Computed values

Task: estimate the PBEsol result for tetragonal CsNaZn$_{2}$P$_{2}$ (P4mm, no. 99) (remark: doubtful).
Answer: ε$_{∞}$ (isotropic average) 9.249 and polarization-averaged long-wavelength refractive index 3.041

Task: estimate the r2SCAN+D3(BJ) result for tetragonal Ga$_{2}$SiSe (I$\bar{4}$2d, no. 122) (-1% biaxial strain in the (100) plane).
Answer: ε$_{∞}$ (isotropic average) 11.01 and polarization-averaged long-wavelength refractive index 3.318